[PBE] In4Ga2P3As3 in P1, no. 1, neutral In vacancy (VIn) (site 4 of 4), 24-atom simulation cell, with respect to the elemental phases (remark: doubtful): formation enthalpy = 3.34 eV
[PET-OMat-S (machine-learned potential)] Sn2GeSi3N8 in Pm, no. 6, neutral H in an interstitial position (H_i), 28-atom simulation cell, with respect to the elemental phases: formation enthalpy = 0.19 eV
[PBE] GeSiCSn in R3m, no. 160, neutral Ge antisite on the Si site (GeSi), biaxial ε∥ = -2%, (0001) plane in the ordered lattice's basis, cell size 28 atoms, μi at pure-element values: formation enthalpy = 0.48 eV
[r2SCAN] PbGeSi14 in P-42m, no. 111, neutral Si vacancy (VSi) (site 3 of 5), 32-atom simulation cell, with respect to the elemental phases (remark: doubtful: it includes the strain energy of another functional's geometry): formation enthalpy = 3.12 eV
[r2SCAN] platinum(II) sulfide in P42/mmc, no. 131, neutral Cu in an interstitial position (Cu_i), 32-atom supercell at -1% equibiaxial strain parallel to (001), Pt-rich growth conditions (remark: doubtful: it includes the strain energy of another functional's geometry): formation enthalpy = 1.94 eV
[LDA] Si7Ge in P-43m, no. 215, neutral Ge vacancy (VGe), Ge-rich environment, 32 atoms per supercell (remark: doubtful: it includes the strain energy of another functional's geometry): formation enthalpy = 3.86 eV
[LDA] wurtzite AlN in P63mc, neutral Al vacancy, 36-atom cell, Al-rich (remark: doubtful: it includes the strain energy of another functional's geometry): formation enthalpy = 9.94 eV
[PBE] ZrSiO in P4/nmm, no. 129, neutral O vacancy (VO), 24-atom simulation cell, with respect to the elemental phases (remark: doubtful: it includes the strain energy of another functional's geometry): formation enthalpy = 5.00 eV
[PBE] α-titanium, neutral H in an interstitial position (H_i), 36-atom simulation cell, with respect to the elemental phases: formation enthalpy = -0.43 eV
[r2SCAN] hR6-calcium disilicide, neutral Si vacancy (VSi) (site 2 of 2), Ca-rich environment, 24 atoms per supercell: formation enthalpy = 1.88 eV
[PBE] Ge3Si3N8 in R3, no. 146, neutral Ge antisite on the Si site (GeSi), 28-atom simulation cell, with respect to the elemental phases: formation enthalpy = 2.30 eV
[PBE] Cd2TeSe in P-4m2, no. 115, neutral Te vacancy (VTe), 32-atom simulation cell, with respect to the elemental phases: formation enthalpy = 2.21 eV
[PET-MAD-S 1.6 (machine-learned potential)] TaNbC in C2/m, neutral Nb vacancy, under +1.5% of biaxial strain in the (11-20) plane, 24-atom cell, from the pure elements: formation enthalpy = 4.72 eV
[LDA] InGa2P2As in Cm, neutral In vacancy, 36-atom cell, from the pure elements (remark: doubtful: it includes the strain energy of another functional's geometry): formation enthalpy = 4.14 eV
[PBEsol] lithium chromium oxide (LiCr3O8) in Pnnm, no. 58, neutral Cr vacancy (VCr) (4-fold site), 48-atom simulation cell, with respect to the elemental phases (remark: not the ground state): formation enthalpy = 7.39 eV
[PBE+D4] Bi2Sb2Te5Se in P1, neutral Sb vacancy (site 2 of 2), 30-atom cell, from the pure elements (remark: doubtful: it includes the strain energy of another functional's geometry): formation enthalpy = 2.06 eV
[PBEsol] intermetallic TiVCu3In3 in P4mm, no. 99, neutral vanadium vacancy (Vac_V), 32-atom simulation cell, with respect to the elemental phases: formation enthalpy = -0.58 eV
[PBE] InGa2N3 in P63mc, neutral N vacancy (next to 3 Ga and 1 In), 36-atom cell, from the pure elements: formation enthalpy = 2.61 eV
[PET-MAD-S 1.6 (machine-learned potential)] hafnium zirconium carbide (Hf4ZrC5) in R-3m, no. 166, neutral Hf vacancy (VHf) (site 1 of 2), 30-atom simulation cell, with respect to the elemental phases: formation enthalpy = 9.40 eV
[PET-OMat-S (machine-learned potential)] TaNbSSe3 in P3m1, no. 156, neutral Nb vacancy (VNb), 24-atom simulation cell, with respect to the elemental phases (remark: doubtful: it includes the strain energy of another functional's geometry): formation enthalpy = 4.80 eV
[PBEsol] yttrium scandium nitride (YSc2N3) in P2/m, no. 10, neutral N vacancy (VN) (site 3 of 4), 24-atom simulation cell, with respect to the elemental phases: formation enthalpy = 3.48 eV
[PBEsol] K2PdCl4 in P4/mmm, neutral K vacancy, 28-atom cell, from the pure elements: formation enthalpy = 4.53 eV
[PET-OMat-S+D3(BJ) (machine-learned potential)] jadeite (NaAlSi2O6) in C2/c, neutral Al vacancy, 40-atom cell, from the pure elements: formation enthalpy = 13.26 eV
[PBE] Si5GeN8 in Pm, neutral F interstitial, 28-atom cell, from the pure elements (remark: doubtful: it includes the strain energy of another functional's geometry): formation enthalpy = -0.05 eV
[PBE] manganese aluminate spinel, neutral Al vacancy (VAl), 56-atom simulation cell, with respect to the elemental phases: formation enthalpy = 6.38 eV
[PBEsol] CaMgO4 in P21/c, neutral Ca-on-Mg antisite, 24-atom cell, from the pure elements: formation enthalpy = -0.32 eV
[r2SCAN] indium aluminum antimonide (In5AlSb6) in Pmm2, no. 25, neutral In vacancy (VIn) (site 3 of 3), 24-atom simulation cell, with respect to the elemental phases (remark: doubtful): formation enthalpy = 2.71 eV
[PET-MAD-S 1.6 (machine-learned potential)] NbMoCN in P3m1, no. 156, neutral N antisite on the C site (NC), 36-atom simulation cell, with respect to the elemental phases: formation enthalpy = -0.77 eV
[rev-vdW-DF2] rock-salt LaSe in Fm-3m, neutral La vacancy, 32-atom cell, La-rich (remark: doubtful: it includes the strain energy of another functional's geometry): formation enthalpy = 1.83 eV
[PET-OMat-S+D3(BJ) (machine-learned potential)] Ge2SiN4 in I-42d, no. 122, neutral Si vacancy (VSi), 28-atom simulation cell, with respect to the elemental phases: formation enthalpy = 10.46 eV
[SevenNet-l3i5 (machine-learned potential)] Ti3VSi2C2 in P3m1, neutral C vacancy (next to 6 Ti), 32-atom cell, from the pure elements: formation enthalpy = 2.32 eV
[r²SCAN+SOC] intermetallic Li6AgZn in R-3m, no. 166, neutral Li antisite on the Ag site (LiAg), 32-atom simulation cell, with respect to the elemental phases (remark: doubtful: it includes the strain energy of another functional's geometry): formation enthalpy = 0.60 eV